Simulation summary

[HSE06-D3(BJ)//r²SCAN+rVV10 with a CCSD(T) cluster correction] otherwise H-covered Si(110), reaction GeH3C4H9(g) → GeH2C4H9* + H* (dissociative adsorption) at two bonded surface atoms (bare Si and bare Si), 1.25 nm² cell (remark: r2SCAN+rVV10 missed its lab check on barriers): barrier height referenced to the adsorbed state = 0.71 eV, E_TS relative to separated reactants = 0.06 eV, E_a,overall (largest energy increase from any state to a later one) = 0.71 eV
[r²SCAN+rVV10//rev-vdW-DF2] dissociation of adsorbed SiH₃ into adsorbed SiH₂ and H on Cu(111) (remark: not checked against measurements): ΔE of reaction with adsorbates at infinite separation = -0.04 eV
[rev-vdW-DF2] tantalum adatom layer on the silicon-terminated TaSi₂(101̄2) surface, 1.53 nm² cell (remark: lies above a mixture of thinner and denser layers in rev-vdW-DF2): WF at 2.0 per nm² = 4.20 eV, Bader net charge per adsorbed species (mean) at 2.0/nm² = 0.65 e
[rev-vdW-DF2] iodine adatom layer on the silicon-terminated CoSi₂(111) surface, 1.12 nm² cell (remark: not checked against measurements): average formation energy per adsorbate at a coverage of 0.9 nm⁻², relative to gas-phase I2 = -1.40 eV, average formation energy per adsorbate at a coverage of 1.8 nm⁻², relative to gas-phase I2 = -1.40 eV, average formation energy per adsorbate at a coverage of 2.7 nm⁻², relative to gas-phase I2 = -1.39 eV, average formation energy per adsorbate at a coverage of 3.6 nm⁻², relative to gas-phase I2 = -1.38 eV, average formation energy per adsorbate at a coverage of 4.5 nm⁻², relative to gas-phase I2 = -1.35 eV, average formation energy per adsorbate at a coverage of 5.4 nm⁻², relative to gas-phase I2 = -1.29 eV
[r²SCAN+rVV10 with PBEsol's Born charges and ε∞] Zn-substituted SrTiO₃ perovskite (1 Zn replacing Ti, 1 O vacancy, 4-f.u. cell), lowest arrangement found, stress-free, space group Cm, pseudocubic axes a ≤ b ≤ c, single domain at 0 K and fixed strain (remark: this method missed its lab check; the cell is polar, so this may be a frozen ferroelectric's response; its symmetry isn't settled; omits the quantum motion that keeps real SrTiO3 non-polar): dielectric constant along b between fields of ±1 MV/cm = 126, b-axis polarization induced by an electric field of 1 MV/cm = 11.04 μC/cm², energy storage density at 1 MV/cm along b = 4.49 J/cm³
[PBE0-D3(BJ)] gaseous Rh(cod)Cp, cod: 1,5-cyclooctadiene: μ = 0.10 D, HOMO level = -5.48 eV, calculated E_LUMO − E_HOMO = 5.19 eV, zero-point vibrational energy = 702.2 kJ mol⁻¹, standard molar entropy S°_m(298 K) = 459 J/(mol K)
[GGA-PBEsol] (1̄11) TB in monoclinic ZrO₂ (remark: not checked against measurements; may depend on the cell's size): grain boundary energy = 0.798 J m⁻²
[r²SCAN+rVV10] polar orthorhombic (Pca21) ZrO2 with Zn on 3.12% of the cation sites and W on 3.12% of the cation sites, stress-free, one quasi-random Zr30ZnWO64 cell (remark: not checked against measurements): a lattice parameter = 5.267 Å, lattice constant b = 5.052 Å, c-axis length = 5.077 Å
[PBEsol on HSE06 geometries] wurtzite gallium nitride, substitutional Ni impurity at the Ga site (Ni_Ga), charge -1, spin 1, about C1 symmetry, nucleus: Ni with 4 N at 2.01 to 2.03 Å, part of the defect and with the most spin (remark: not checked against measurements): eQV_zz/h for ⁶¹Ni = -40.9 MHz
[GGA-PBEsol] Y-substituted m-phase Hf₀.₅Zr₀.₅O₂ (P21/c) with an Y cation fraction of 6.25% and a compensating O-vacancy fraction of 1.56%, clamped to the polar phase's (111) plane at +2% biaxial strain, in its own lowest orientation, one quasi-random Hf15Zr15Y2O63 cell (remark: not checked against measurements): calculated bandgap (counting any defect levels) = 3.7 eV
[ωB97M-V without VV10//ωB97X-D3(BJ)] gaseous PCl2(NHMe), name: dichloro(methylamino)phosphine: electric dipole moment = 3.02 D
[a collision-limit estimate on r²SCAN-D4//PBE0-D3(BJ)] gas-phase reaction AuI → Au + I (remark: not checked against measurements): log10(k∞,max/s⁻¹) at 200 °C = -11.6, log10(k∞,max/s⁻¹) at 300 °C = -7.0, log10(k∞,max/s⁻¹) at 400 °C = -3.9
[ωB97M-V without VV10//ωB97X-D3(BJ)] gaseous Ni(PMe3), name: (trimethylphosphine)nickel (remark: a ground state's spin is unsure): electric dipole moment = 1.13 D
[r²SCAN-D4//ωB97X-D3(BJ)] dissociative electron attachment to gas-phase ZrH₃(SH) yielding rearranged ZrH₂(SH)⁻ and H (remark: not checked against measurements): reaction threshold energy from thermochemistry at 0 K = -0.17 eV
[ωB97M-V//ωB97X-D3(BJ)] vapor-phase GaF₃(C₂H₄) splitting into neutral GaF₃ and C₂H₄ fragments (remark: not checked against measurements): ΔE_diss(0 K) = 0.72 eV
[r²SCAN+rVV10] rutile TiO2 with 3 Ce for Ti in 8 formula units, one quasi-random cell, stress-free, space group C2, the ideal rutile cell's axes a ≤ b (remark: not checked against measurements): unit cell parameter a = 4.855 Å, lattice parameter b = 4.855 Å, cell length c = 3.184 Å, V_f.u. = 37.46 Å³, max(abs(α − 90°), abs(β − 90°), abs(γ − 90°)) = 3.2 °
[RPBE] As substituting for Si at the coincidence interface of tetragonal MoSi2(110) with β-Si3N4(0001), one solute atom per 0.53 nm², matched at 3:1 surface cells, rotated by 29.9°, Si3N4 strained by 3.1% and 2.8% (remark: the same calculation in r2SCAN missed its lab check; an idealized interface, with no sites tried inside the Si3N4; the fracture surfaces are metastable): ΔW_sep per solute atom (Rice-Wang), solute on the MoSi₂ fracture surface, negative for embrittlement = 0.04 eV
[GGA-PBEsol] anatase-type TiO₂ with Ti-site co-doping by 1 Sc and 1 P per 8 formula units, lowest arrangement found, stress-free, space group Cm, the ideal anatase cell's axes a ≤ b, single domain at 0 K and fixed strain (remark: the same calculation in r2SCAN+rVV10 missed its lab check; the cell is polar, so this may be a frozen ferroelectric's response): effective dielectric constant along the a axis over a ±1 MV/cm field range = 39.1, field-induced polarization along a at 1 MV/cm = 3.38 μC/cm², energy storage density at 1 MV/cm along the a axis = 1.68 J/cm³
[r2SCAN meta-GGA] hexagonal close-packed ruthenium, Vac_Ru-mediated Nb_Ru diffusion, path: the lowest for long-range travel (remark: a rival form or path lies close; the same calculation in PBEsol missed its lab check): activation volume for migration (positive when the barrier increases with pressure) = 3.0 Å³, slope of migration energy vs. tensile biaxial strain in the (001) plane = -80 meV/%, minimum strain derivative of the migration barrier over orientations, uniaxial stress along [100] (tensile strain positive) = -67 meV/%, highest change in migration barrier per unit tensile strain over all orientations, uniaxial stress along [100] = 25 meV/%
[GGA-PBEsol] wurtzite-type AlN containing O at 6.25% of anion sites and charge-balancing cation vacancies at 2.08% of cation sites, (0001) film at -2% biaxial strain, Al47N45O3 cell, single domain (remark: the same calculation in r2SCAN+rVV10 missed its lab check): d33,f (clamped film, out-of-plane) = 3.07 pm/V
[r²SCAN+rVV10] tetragonal P42/nmc phase of ZrO₂ with 3.12% of the O sublattice left vacant without charge compensation, clamped to the polar phase's (111) plane at -2% biaxial strain, in its own lowest orientation, Zr32O62 cell: effective coordination number of Zr = 6.4, mean bond distance of Zr to its bonded neighbours = 2.146 Å, effective coordination number of O = 3.3, mean bond distance of O to its bonded neighbours = 2.146 Å
[r2SCAN meta-GGA] wurtzite AlN alloyed with Sb at 8.33% of the cation sites, stress-free, one quasi-random Al44Sb4N48 cell: static dielectric constant perpendicular to c at fixed strain = 10.10, static dielectric constant parallel to c at constant strain, ε_∥^S = 12.24
[transition-state theory on ωB97M-V//r²SCAN+rVV10] α-AlF₃(011̄2) with a single AlF₃ ad-unit, ligand transfer F* + SiBr4 → Br* + SiFBr3, which hands Br to the added Al atom (originally bonded to 5 F), 1.92 nm² cell (remark: r2SCAN+rVV10 missed its lab check on barriers; a higher saddle may lie on the way; a lower path may exist; the barrier may be largely the molecule's release from another site): log10 of the rate per vacant site in s⁻¹ for barrier crossing from the gas phase, 1 Torr and 150 °C = -8.0, log10 of the rate per vacant site in s⁻¹ for barrier crossing from the gas phase, 1 Torr and 250 °C = -6.3, log10 of the rate per vacant site in s⁻¹ for barrier crossing from the gas phase, 1 Torr and 350 °C = -5.1, log10 of the first-order rate constant in s⁻¹ for reaction of the adsorbed reactant at 150 °C = -3.8, log10 of the first-order rate constant in s⁻¹ for reaction of the adsorbed reactant at 250 °C = -0.6, log10 of the first-order rate constant in s⁻¹ for reaction of the adsorbed reactant at 350 °C = 1.5
[a collision-limit estimate on ωB97M(2)//PBE0-D3(BJ)] the gas-phase reaction YCp2(OiPr) → YCp2 + OiPr (remark: not checked against measurements): log10(k∞,max/s⁻¹) at 200 °C = -34.4, log10(k∞,max/s⁻¹) at 300 °C = -25.0, log10(k∞,max/s⁻¹) at 400 °C = -18.4
[HSE06 ΔSCF on r²SCAN geometries] amorphous In-Ga oxide (In:Ga = 1:2), Ga atom (with a share of the trapped electrons; neighbours O at 1.86, 1.87 and 1.90 Å; nearest metal Ga at 2.42 Å; 2.09 Å from the defect) at an O vacancy (charge 0; the missing O was bonded to 4 Ga; nearest metals Ga at 1.8 Å, Ga at 2.1 Å, Ga at 2.3 Å, Ga at 2.3 Å and Ga at 3.2 Å) (remark: not checked against measurements; a learned potential made the glass): Ga 2p XPS binding energy shift vs. the mean over Ga atoms in the defect-free film = -0.46 eV
[r2SCAN meta-GGA] amorphous In-Ga mixed oxide with a molar In-to-Ga ratio of 1:5, Ga atom (bonded to 5 O; to 4 O without the defect; 2.39 Å from the defect) at interstitial H (charge -1; as a hydroxyl; nearest metals Ga at 2.4 Å, Ga at 2.7 Å, In at 2.7 Å, Ga at 2.9 Å and Ga at 3.6 Å) (remark: not checked against measurements; a learned potential made the glass; metals trap two of the electrons, and in HSE06 such forms are almost never as stable as charge +1; includes a lasting rearrangement of the glass; without the cell's charged background, about 0.2 eV higher per unit of positive charge; with the core hole its sign may differ): Ga 1s binding energy shift without final-state effects, relative to the Ga average in the defect-free film = -0.57 eV, Ga 1s binding energy shift without final-state effects, relative to the same atom in the absence of the defect = -0.31 eV
[r²SCAN on r²SCAN+rVV10 geometries] amorphous Si₄₀O₇₀ (SiOₓ, x = 1.75), one H2O molecule, at one cell's bottleneck, in a ring of 7 Si and 5 O atoms, centred 1.97 Å from the nearest atom of the undisturbed glass, closest contact H to O 2.16 Å (remark: not checked against measurements; the glass is a bond-switching model): energy barrier for permeation from the gas phase to the highest saddle point on the most favourable path through the glass = 0.72 eV, diffusion barrier (highest point on the lowest-barrier path through the glass, relative to the lowest-energy site) = 1.22 eV
[optB88-vdW//r²SCAN+rVV10] OH-terminated amorphous SiO₂ (4.1 OH nm⁻²), (cyclopentadienyl)tris(dimethylamido)hafnium adsorbed on a full inhibitor layer of bis(dimethylamino)dimethylsilane (bound by SiMe2(NMe2)2 + H* → SiC4H12N* + C2H7N; 2.1 per nm²), less one molecule per cell,, 1.45 nm² cell (remark: not checked against measurements; one patch of a glass that a learned potential made; the reference layer relaxed to a lower form; the slab has a lower form): adsorption energy of the intact molecule, negative when bound = -1.17 eV
[RPBE on rev-vdW-DF2 geometries] one Y atom on free-standing monolayer 1H-TaS2 with two S vacancies, one in each face and as close as they can be (remark: the same calculation in r2SCAN+rVV10 missed its lab check): E_TS − E_free atom for penetration through the sheet = -3.17 eV, ΔE_TS for passing through the sheet (ref. adatom on pristine sheet) = 2.70 eV
[rev-vdW-DF2] I in place of one Ta atom in the top plane of the Ta(110) surface, I relaxes off the site (remark: this method missed its lab check on pure metals): energy to replace one tantalum atom with iodine, referred to gaseous HI less half a molecule of H₂ and to solid tantalum = -1.67 eV, seg. energy (ref. like site at depth 4.6 Å, negative favors this site) = -3.33 eV
[r2SCAN meta-GGA] w-aluminum nitride, C–vacancy defect pair (C_N–Vac_N), in its lowest form at each charge (remark: not checked against measurements): trace of the relaxation volume tensor for q = +1, E_F at the VBM = 6.3 Å³, relaxation volume (charge state +1, electron reservoir at the CBM) = 13.0 Å³, strain derivative of the defect formation energy, dE_f/dε, for biaxial tension in the (001) plane, q = +1, E_F at the VBM = -97 meV/%, lowest slope of formation energy vs. tensile strain among defect orientations, uniaxial stress along [100], charge +1, Fermi level at the valence band maximum = -39 meV/%, maximum strain derivative of the defect formation energy over orientations, uniaxial tension along [100], charge state +1, Fermi level at the VBM = -26 meV/%
[rev-vdW-DF2] atomic C on I-precovered Rh(111) (3.0 I/nm²), 1.01 nm² cell (remark: this method missed its lab check on clean surfaces): formation energy referenced to gas-phase CH₄ and H₂ = 1.49 eV, change in adsorption energy relative to the clean surface (positive = weaker binding) = 0.10 eV